Calculated properties

We ran DFT (r2SCAN) on a (10-11)-oriented surface of HfNbC$_2$ (R-3m, no. 166) (outermost layer a half-occupied layer of Nb, subsurface C) and found that its half the trace of the surface stress tensor (tensile positive) is 0.2 N/m.
When the (101) face of HoCo2Si2 (I4/mmm, No. 139) (a half layer of Ho termination above Co) is calculated with DFT (r2SCAN), the half the trace of the surface stress tensor (tensile positive) is 0.5 N/m.
When a (100)-oriented surface of Ni$_8$Pd (I4/mmm, no. 139) (outermost layer 3 Ni, subsurface Ni$_2$Pd) is calculated with DFT (r2SCAN), the half the trace of the surface stress tensor (tensile positive) is 0.5 N/m.
When a (110)-oriented surface of Mg$_4$Te$_3$S (Pmn2$_1$, no. 31) (outermost layer Te, subsurface Mg and Te) is calculated with r²SCAN+rVV10, the half the trace of the surface stress tensor (tensile positive) is 0.4 N/m.